First-principles data

ordered Zr₀.₆Ti₀.₄N (100) (#12), d_slab = 10.6 Å
functional: SevenNet-0 (machine-learned potential)
γ_surf: 1.64 J m⁻²

MgSiO3 (C2/m), (100) surface, 5.2 Å film
functional: rigid-ion Morse (force field)
γ_surf: 1.17 J m⁻²

NaAlGe (100) (#129), d_slab = 10.5 Å
functional: PBE
γ_surf: 0.55 J m⁻²

TaSi3C4 (P3m1), (11-20) surface, 7.8 Å film
functional: RPBE
remark: doubtful: it includes the strain energy of another functional's geometry
γ_surf: 2.07 J m⁻²

Ta2AsP (Imm2), (010) surface, 3.4 Å film
functional: PBEsol
remark: doubtful: it includes the strain energy of another functional's geometry
γ_surf: 2.06 J m⁻²

Th2S3-type titanium sesquioxide (100) (#62), d_slab = 3.9 Å
functional: PBE
γ_surf: 0.94 J m⁻²

NbAl (010) (#65), d_slab = 19.3 Å
functional: PBEsol
γ_surf: 1.90 J m⁻²

NiPt (11-20) (#166), d_slab = 5.4 Å
functional: MEAM (force field)
γ_surf: 2.11 J m⁻²

MoCrAl (I4mm), (110) surface, 6.6 Å film
functional: r2SCAN
remark: doubtful: it includes the strain energy of another functional's geometry
γ_surf: 2.35 J m⁻²

NbBSi₂ (11-20) (#160), d_slab = 6.2 Å
functional: PBEsol
γ_surf: 1.47 J m⁻²

Hf2ZrC3 (Immm), (001) surface, 19.5 Å film
functional: r2SCAN
remark: doubtful: it includes the strain energy of another functional's geometry
γ_surf: 3.94 J m⁻²

ordered In₀.₄Ga₀.₆As (100) (#5), d_slab = 9.2 Å
functional: PBE
remark: doubtful: it includes the strain energy of another functional's geometry
γ_surf: 0.65 J m⁻²